DFT results

## inward hopping of O atoms at the TiSi(210) surface with Si/Ti termination, axes b < c < a, the most weakly bound atom of an adsorbed layer of 5.1 O atoms/nm² (5 per cell), with the others left on the surface, from its most stable site up to 2.15 Å deep to that 2.15 to 4.3 Å deep
rev-vdW-DF2 results
remark: not checked against measurements; not the effective barrier, as the route passes a lower minimum that would trap the atom
energy of the saddle point relative to the starting site (without zero-point energy): 1.44 eV

## S in-diffusion at Ir(211) (stepped surface), 1.4 × 10¹⁴ S atoms/cm², migration from the most favorable site no deeper than 2.15 Å to the most favorable one 2.15–4.3 Å deep
rev-vdW-DF2 results
remark: not checked against measurements; a host atom moved far off its site; the saddle leads to a state with a displaced host atom; not the effective barrier, as the route passes a lower minimum that would trap the atom
energy of the saddle point relative to the starting site (without zero-point energy): 3.20 eV

## outward diffusion of P at the Mo(111) surface, 1.9 P atoms/nm², from its most stable site 2.15 to 4.3 Å deep to that on the surface
RPBE on rescaled rev-vdW-DF2 geometries results
remark: not checked against measurements; run without spin, though it may be magnetic; metastable, as a structure with a displaced host atom lies over 1 eV lower; the saddle leads to a state with a displaced host atom; not the effective barrier, as the route passes a lower minimum that would trap the atom
energy of the saddle point relative to the starting site (without zero-point energy): 0.15 eV

## H in-diffusion at Sc-terminated ScSi(010), axes c < a < b, the most weakly bound atom of an adsorbed layer of 10.3 H atoms/nm² (6 per cell), with the others left on the surface, from its most stable site up to 2.15 Å deep to that 2.15 to 4.3 Å deep
RPBE on rescaled rev-vdW-DF2 geometries results
remark: not checked against measurements; not the effective barrier, as the route passes a lower minimum that would trap the atom
energy of the saddle point relative to the starting site (without zero-point energy): 0.15 eV

## inward migration of F at the mixed Si/Ti-terminated (131) surface of C54-TiSi2, axes a < b < c, the most weakly bound atom of an adsorbed layer of 5.4 F atoms/nm² (4 per cell), with the others left on the surface, from its most stable site up to 2.15 Å deep to that 2.15 to 4.3 Å deep
RPBE on rescaled rev-vdW-DF2 geometries results
remark: not checked against measurements; the saddle leads to a state with a displaced host atom; not the effective barrier, as the route passes a lower minimum that would trap the atom
energy of the saddle point relative to the starting site (without zero-point energy): 1.82 eV

## out-diffusion of N at the tetragonal MoSi2(112) surface with Si termination, N areal density 1.2 nm⁻², from the energetically preferred site 2.15–4.3 Å below the surface to that in the top 2.15 Å
BEEF-vdW on rescaled rev-vdW-DF2 geometries results
remark: not checked against measurements; not the effective barrier, as the route passes a lower minimum that would trap the atom
energy of the saddle point relative to the starting site (without zero-point energy): 0.31 eV

## outward migration of sulfur at the Rh(211) stepped surface, S areal density 1.4 nm⁻², from the energetically preferred site 2.15–4.3 Å below the surface to that in the top 2.15 Å
rev-vdW-DF2 results
remark: not checked against measurements; metastable, as a structure with a displaced host atom lies lower; the saddle leads to a state with a displaced host atom; not the effective barrier, as the route passes a lower minimum that would trap the atom
energy of the saddle point relative to the starting site (without zero-point energy): 0.32 eV

## inward diffusion of H at the TiN(100) surface, the most weakly bound atom of an adsorbed layer of 9.8 H atoms/nm² (7 per cell), with the others left on the surface, from its most stable site up to 2.15 Å deep to that 2.15 to 4.3 Å deep
RPBE on rescaled rev-vdW-DF2 geometries results
remark: not checked against measurements; metastable, as a structure with two adatoms bonded lies lower; not the effective barrier, as the route passes a lower minimum that would trap the atom
energy of the saddle point relative to the starting site (without zero-point energy): 1.52 eV